First-principles data

PBE+D3(BJ) predicts that a (11-20) slab of SnPbGe2 in R3m (8.9 Å film) (remark: doubtful) has a near-Fermi-level density of states (DOS, window half-width ≈ 0.2 eV) of 0.141 states/eV per atom.
PBE predicts that a (010) slab of HfZrTiN3 in Imm2 (4.5 Å film) has a near-Fermi-level density of states (DOS, window half-width ≈ 0.2 eV) of 0.522 states/eV per atom.
PBEsol gives Fe5Ni2 in C2/m a near-Fermi-level density of states (DOS, window half-width ≈ 0.2 eV) of 1.052 states/eV per atom, a spin polarisation in the vicinity of the Fermi level of -18.10 % and a largest atomic spin magnetic moment of 2.371 μB.
PBE predicts that a (11-20) slab of PdInSn2 in P-3m1 (8.9 Å film) has a near-Fermi-level density of states (DOS, window half-width ≈ 0.2 eV) of 0.518 states/eV per atom.
BLYP gives a (0001) slab of Cu3Sn in P63/mmc (4.3 Å film) a near-Fermi-level density of states (DOS, window half-width ≈ 0.2 eV) of 0.455 states/eV per atom.
r2SCAN+rVV10 predicts that a (100) film of SrSnP (about 9 Å thick (on the ordered crystal's own axes), with Cd for the outermost Sn) has a near-Fermi-level density of states (DOS, window half-width ≈ 0.2 eV) of 0.407 states/eV per atom.
vdW-DF-C09 predicts that a (001) slab of NbS2 in P42/mnm (4.9 Å film) has a near-Fermi-level density of states (DOS, window half-width ≈ 0.2 eV) of 0.471 states/eV per atom.
PBEsol predicts that HfTiN2 in P4/mmm has a near-Fermi-level density of states (DOS, window half-width ≈ 0.2 eV) of 0.391 states/eV per atom and a mean Fermi velocity ⟨v_F⟩ of 7.656 10⁵ m/s.
MS2 gives a sheet of TiSnS2Se2 in P2/m (2 layers) a near-Fermi-level density of states (DOS, window half-width ≈ 0.2 eV) of 0.176 states/eV per atom.
PBEsol predicts that CrB-type CaSi has a near-Fermi-level density of states (DOS, window half-width ≈ 0.2 eV) of 0.463 states/eV per atom and a mean Fermi velocity ⟨v_F⟩ of 3.732 10⁵ m/s.
PBE gives a (10-10) slab of MoC in P63/mmc (5.0 Å film) a near-Fermi-level density of states (DOS, window half-width ≈ 0.2 eV) of 0.807 states/eV per atom.
PBE predicts that a (100) slab of LaRhSi3 in I4mm (12.7 Å film) has a near-Fermi-level density of states (DOS, window half-width ≈ 0.2 eV) of 0.361 states/eV per atom.
AM05 predicts that bcc In has a near-Fermi-level density of states (DOS, window half-width ≈ 0.2 eV) of 0.471 states/eV per atom and a mean Fermi velocity ⟨v_F⟩ of 14.69 10⁵ m/s.
PBE predicts that the (001) surface of Zr2TiN3 in I4/mmm (6.8 Å film) has a near-Fermi-level density of states (DOS, window half-width ≈ 0.2 eV) of 0.429 states/eV per atom.
PBEsol gives a (0001) slab of AuAg2 in P-3m1 (7.2 Å film) (remark: doubtful) a near-Fermi-level density of states (DOS, window half-width ≈ 0.2 eV) of 0.329 states/eV per atom.
LDA predicts that a (101) slab of FeSn2 in I4/mcm (8.1 Å film) (remark: not the ground state) has a near-Fermi-level density of states (DOS, window half-width ≈ 0.2 eV) of 0.834 states/eV per atom, a spin polarisation in the vicinity of the Fermi level of -32.93 % and a largest atomic spin magnetic moment of 1.900 μB.